{"compound": "α-quartz SiO2", "space_group": "P3221", "system": "interstitial F next to interstitial H, charge +1, spin 1/2, about C1 symmetry, nucleus: Si with 4 O at 1.60 to 1.63 Å, 3.06 Å from the atom with the most spin", "method": "HSE06 hybrid DFT", "remark": "HSE06, which gave the structure, may spread the hole too far; the isotropic part lacks core polarization", "Fermi-contact hyperfine coupling a for silicon-29 [MHz]": 1.79, "anisotropic ²⁹Si hyperfine constant b (A∥ = a + 2b) [MHz]": -0.67}
{"compound": "elemental silicon (Si)", "system": "sulfur–chlorine defect pair (S_{Si}–Clᵢ), charge 0, spin 1/2, about Cs symmetry, nucleus: Si with 4 Si at 2.35 to 2.36 Å, 3.4 Å from the atom with the most spin", "method": "DD-PBE0 on HSE06 geometries", "remark": "the isotropic part lacks core polarization", "Fermi-contact hyperfine coupling a for silicon-29 [MHz]": -29.8, "anisotropic ²⁹Si hyperfine constant b (A∥ = a + 2b) [MHz]": 1.17}
{"compound": "4H-carborundum", "system": "carbon interstitial (Cᵢ), 4H polytype, charge 0, spin 1, about Cs symmetry, nucleus: Si with 4 C at 1.78 to 1.88 Å, 2.56 Å from the atom with the most spin", "method": "r²SCAN on HSE06 geometries", "remark": "the isotropic part lacks core polarization", "Fermi-contact hyperfine coupling a for silicon-29 [MHz]": -48.1, "anisotropic ²⁹Si hyperfine constant b (A∥ = a + 2b) [MHz]": -3.31}
{"compound": "beta-Si3N4", "space_group": "P63/m", "system": "B on Si's site next to a vacancy of N, charge +1, spin 1/2, on the N site with 3 Si at a mean 1.73 Å, about Cs symmetry, nucleus: Si with 4 N at 1.72 to 1.75 Å, 2.98 Å from the atom with the most spin, mean of 2 alike", "method": "DD-PBE0 on HSE06 geometries", "remark": "this charge is never the stable one; the isotropic part lacks core polarization", "Fermi-contact hyperfine coupling a for silicon-29 [MHz]": -7.63, "anisotropic ²⁹Si hyperfine constant b (A∥ = a + 2b) [MHz]": -0.49}
{"compound": "disilicon dinitride oxide (Si₂N₂O)", "space_group": "Cmc2₁", "system": "oxygen-on-nitrogen antisite (ON), charge 0, spin 1/2, about C1 symmetry, nucleus: Si with 1 O at 1.62 Å and 2 N at 1.75 Å, with the most spin", "method": "r²SCAN on HSE06 geometries", "remark": "this charge is never the stable one; the isotropic part lacks core polarization", "Fermi-contact hyperfine coupling a for silicon-29 [MHz]": -999, "anisotropic ²⁹Si hyperfine constant b (A∥ = a + 2b) [MHz]": -59.2}
{"compound": "zinc-blende SiGe", "system": "copper interstitial (Cuᵢ), an ordered alloy, charge 0, spin 1/2, about Td symmetry, nucleus: Si with 4 Ge at 2.40 Å, 9.9 Å from the atom with the most spin, mean of 12 alike", "method": "r²SCAN on HSE06 geometries", "remark": "probably depends on the cell's size; the isotropic part lacks core polarization", "Fermi-contact hyperfine coupling a for silicon-29 [MHz]": -4.52, "anisotropic ²⁹Si hyperfine constant b (A∥ = a + 2b) [MHz]": -0.45}